transition-state theory on rev-vdW-DF2//r²SCAN+rVV10 predicts that the reaction [C5H7O2]* + HfCl4 → Cl* + [C5H7O2]HfCl3* at a full inhibitor layer of acetylacetone (enol) (bound by Hacac → C5H7O2* + ½ H2; 3.4 per nm²) on bare TiN(100) (1.78 nm² cell, gas at 10 Pa) (remark: not checked against measurements; an unconfirmed saddle; with estimated vibrations) has a log10 of the first-order rate constant for reaction of the adsorbed species, in s⁻¹, at 250 °C of 0.1.